Calculated properties

We ran rev-vdW-DF2 on SiBr₃N(CH₃)₂ adsorbed on the (10-12) facet of NbSi₂ with Si as the terminating layer (remark: this method missed its lab check) and found that its surface binding energy of the adsorbate, Eb (negative if bound) is -0.79 eV and its E_form relative to CH₄, NH₃, SiH₄, HBr and H₂ gases is -1.74 eV. We ran PBEsol on rescaled r2SCAN geometries on a free-standing 1.33 nm diameter [111] nanowire of ruthenium aluminide [Pm-3m] (54 atoms per unit cell, composition Al₂₇Ru₂₇) (remark: functionals differ widely on its moments) and found that its highest atom-resolved magnetic moment is 0.00 μB. When Cu on Li's site in ferroelectric LiNbO3 [R3c] is calculated with r2SCAN with HSE06 band edges (remark: the carriers may be the host's own; a charge may not be stable; a further charge may be stable; this method missed its lab check), the max. stable charge state q is 4 e. When zinc blende GaN with Hf on 18.8% of the cation sites and compensating vacancies on 6.25% of the cation sites (stress-free, one quasi-random Ga36Hf9N48 cell) is calculated with DFT (LDA) (remark: not checked against measurements), the relative energy (wurtzite phase = 0) is 44.1 meV per formula unit. We ran r2SCAN ΔSCF on r2SCAN+rVV10 geometries on a surface N atom (bonded to 5 Ti, and to Ru of the adsorbate; 0.2 Å below the adsorbate-free surface's top heavy atom) beside the adsorbed product of the step RuCp2 → Ru(C5H5)* + C5H5* on bare TiN(100) (coverage 0.86 per nm²) (remark: its lab check passed, but had no case like this; the product may have lower forms) and found that its BE(N 1s) relative to the Fermi edge with single-line experimental calibration is 397.69 eV, its N 1s CLS relative to the substrate component is 0.47 eV, its initial-state term of ΔEB(N 1s) relative to the substrate line is 0.37 eV and its final-state relaxation term in BE(N 1s) − BE(substrate N 1s) is 0.10 eV. We ran DFT-r2SCAN on the oxygen vacancy (V_O) close to the interface of arsenic-terminated In₀.₅Ga₀.₅As(001) with Al₂O₃ (1.0 Å into the amorphous Al2O3 from interface 1, the upper As-terminated (001) face of In0.5Ga0.5As against Al2O3, total charge +1, reaction: H in the O vacancy → the vacancy + H on a nearby anion) (remark: one path at one site in one model; more than one step, with one saddle converged; only H's modes are counted; not checked against measurements) and found that its ZPE correction to the forward barrier (H) is -0.082 eV, its zero-point energy correction to the forward activation energy, with deuterium is -0.058 eV, its ΔZPE‡_rev (H) is -0.166 eV, its ZPE(transition state) − ZPE(final state) for deuterium is -0.117 eV, its ZPE(final state) − ZPE(initial state), H isotope is 0.084 eV and its ΔE_ZPE (reaction, D) is 0.060 eV. When ZrO₂ (polar orthorhombic, No. 29) doped with Gd and Nb on 6.25% and 6.25% of the cation sites respectively (zero external stress, single Zr₂₈Gd₂Nb₂O₆₄ SQS cell, concerted ferroelectric switching via tetragonal geometry) is calculated with r2SCAN+rVV10 (remark: not checked against measurements), the barrier height for polarization switching is 28.8 meV per formula unit, the reaction energy of polarization switching, E_final − E_initial, without dopant rearrangement is -3.8 meV per formula unit and the Ps along c (ΔP/2) is 53.0 μC/cm². We ran HSE06 on r2SCAN geometries on an O atom (bonded to 2 Ga and 1 Zn at 1.80 to 2.12 Å) in amorphous InGaZnO4 of low density (4.75 g/cm³) (defect-free, quenched sample 6) (remark: such values missed their lab check; a learned potential made the glass; the sign means little, as η is near 1) and found that its electric quadrupole coupling constant C_Q of the O-17 nucleus is 5.52 MHz. When the W(OH)₃⁺ + OH dissociation channel of isolated W(OH)₄⁺ is calculated with ωB97M-V//ωB97X-D3(BJ) (remark: not checked against measurements), the reaction energy for dissociation at 0 K is 4.00 eV. When the 8-formula-unit perovskite SrHfO₃ cell containing 1 N and 1 F in place of O atoms (stress-free P1 cell, most stable ordering found, pseudocubic frame with a ≤ b ≤ c, single-domain state at 0 K, strain held fixed) is calculated with DFT-PBEsol (remark: the same calculation in r2SCAN+rVV10 missed its lab check), the Tr(ε_static)/3 is 28.9, the εs along a is 29.2, the static κ along the b axis is 27.9 and the zero-frequency relative permittivity for E ∥ c is 29.5. We ran HSE06 ΔSCF on r2SCAN geometries on Mo on Ga's site in beta-Ga2O3 [C2/m] (charge +3, on the Ga site with 4 O at 1.84 to 1.87 Å, atom: Ga with 6 O at 1.88 to 2.34 Å, 3.6 Å from the defect) (remark: such values missed their lab check, which had only other elements) and found that its Ga 2p core-level shift relative to the same site in the perfect crystal is 1.12 eV and its ΔEB(Ga 2p) relative to the perfect-crystal Ga site average is 1.08 eV. We ran HISS on a •N≡Ga3 center near the Si₃N₄ interface with polar GaN surfaces (0.8 Å into the GaN from interface 2, the N face, (000-1), of GaN against Si3N4, total charge 0, reaction: N-H → bare N + H on a nearby anion) (remark: one path at one site in one model; not checked against measurements) and found that its forward activation energy is 1.00 eV, its activation energy of the reverse reaction is 0.85 eV and its reaction energy ΔEr (EFS − EIS) is 0.15 eV.